{"formula": "B2AsSb", "sg": "R3m", "xc": "HSE", "calculated band gap Eg [eV]": 1.21}